DFT results

A sheet of Ga2SeS was studied in PBE, where its mean nearest-neighbour distance equals 2.429 Å, its vertical height h between the lowest and highest atoms equals 4.729 Å, its cell parameter a equals 3.721 Å and its avg. NN distance at the Ga site (4 neighbors) equals 2.439 Å. Within r2SCAN+rVV10, Sn₂Ge₂SSe₃ in Pm (+3% biaxial strain in the (001) plane, other dimensions held) is found to have a mean nearest-neighbour distance of 2.589 Å, a d_min(Ge–first shell) of 2.407 Å and a maximum distance from Ge to its first-shell neighbors of 2.616 Å.